Calculated properties

optB88-vdW gives tetragonal AgLi5O2S in P4/mmm a GH of 20.00 GPa, a Young's modulus (Voigt–Reuss–Hill average) of 53.01 GPa, a c11 of 95.92 GPa, a c12 of 11.78 GPa and a c13 of 35.82 GPa.
PET-OMat-S (machine-learned potential) predicts that Fe2IrPdNi4 in Pmmm (remark: without LO-TO splitting) has a highest optical phonon frequency at Γ of 254 cm-1.
optB88-vdW predicts that rhombohedral Sn2SeTe in R-3m has a B0 of 46 GPa.
DFT (PBEsol) gives YCd3Si2 in P6/mmm a ρ of 6.397 g/cm^3, an average nearest-neighbor distance of 2.878 Å, a lattice parameter a of 5.606 Å, a lattice constant c of 4.599 Å and a mean bond length between the Cd site and its 8 nearest neighbours of 2.808 Å.
DFT (PBE) gives orthorhombic Fe2Mn in Cmmm (+1% equibiaxial strain in (001)) a longest Mn–neighbour distance in the first coordination sphere of 2.872 Å and a strain component in the direction normal to (001) of -0.713 %.
r2SCAN meta-GGA predicts that monoclinic TiZr2HfO8 in Cm (-2.4% strain applied along the [100] axis) has a lattice parameter a of 10.82 Å, a unit cell dimension b of 3.978 Å, a lattice constant c of 7.927 Å, a ρ of 5.539 g/cm^3, an average nearest-neighbor distance of 2.009 Å and a smallest first-neighbour distance of titanium of 1.937 Å.
GW (G0W0 from LDA) gives cubic TiSrO3 in Pm-3m (+4.5% equibiaxial strain in (001)) a calculated direct gap Eg,dir of 3.469 eV. When unstrained TiSrO3 (Pm-3m) is measured, the smallest direct gap is 3.74 eV (photoelectrolysis quantum efficiency).
DFT (PBE) gives rhombohedral ZnK4P2 in R-3m an electron effective mass m* of 0.27 mₑ.
HSE06@PBE predicts that rhombohedral SnZn2GeO6 in R3 (+1.6% equibiaxial strain in (10-10)) has a calculated direct gap Eg,dir of 2.988 eV.
DFT (PBE) predicts that orthorhombic Fe4HoSi2 in Pmn21 (remark: 4f levels left out) has a calculated E_CBM − E_VBM over the mesh k-points only (may exceed the true Eg, taken as 0 if below 0.1 eV) of 0.00 eV.
PET-MAD-S 1.6 (machine-learned potential) predicts that orthorhombic Ti3WSi4 in Pmm2 (-0.5% strain applied along the [001] axis) has a volume of 15 Å3/atom.
DFT (PBE) predicts that MgLa2TiO6 in P21/c has a smallest first-neighbour distance of oxygen of 1.973 Å and a longest O–neighbour distance in the first coordination sphere of 2.105 Å.
HSE06 hybrid DFT predicts that HfNiSi in F-43m has a calculated E_gap of 0.9 eV.
SevenNet-0 (machine-learned potential) predicts that cubic BeCo2Ti in Fm-3m has a B0 of 172 GPa.
DFT (PBEsol) gives trigonal MoWN2 in P-3m1 (+3% strain applied along the [0001] axis) a calculated E_gap of 0.0 eV.
DFT (PBE) predicts that rhombohedral Zn7CdTe8 in R3m has a lattice parameter a of 4.406 Å, a lattice constant c of 86.56 Å, a ρ of 5.445 g/cm^3, an average nearest-neighbor distance of 2.684 Å, a smallest first-neighbour distance of tellurium of 2.669 Å and a longest Te–neighbour distance in the first coordination sphere of 2.845 Å.
vdW-DF-C09 gives MoV3O8 in Cm a calculated E_gap of 0.0 eV.
DFT (PBEsol) predicts that MgGdGa in P-62m has an enthalpy of formation of -0.5 eV atom⁻¹.
PET-MAD-S 1.6 (machine-learned potential) gives trigonal GaSc2N3 in P-3m1 (-2.4% [11-20] uniaxial strain, lateral dimensions fixed) (remark: without LO-TO splitting) a highest optical phonon frequency at Γ of 718 cm-1.
LAK gives orthorhombic CaS3 in Pmm2 (pressurized to 0.5 GPa) (remark: doubtful) a DOS near EF (about ±0.2 eV) of 0.149 states/eV per atom.
optB88-vdW gives monoclinic NiFe3P4 in Pm a calculated E_gap of 0.0 eV.
PBE+U gives monoclinic MnNa3CPO7 in P21/m (+2% [001] uniaxial strain, lateral dimensions fixed) a maximum spin magnetic moment on a single atom of 4.647 μ_B.
SevenNet-l3i5 (machine-learned potential) gives PbCsCl2Br perovskite in P4/mmm a B0 of 19 GPa.
LAK predicts that InBN2 in P3m1 has an electron effective mass m* of 0.19 mₑ.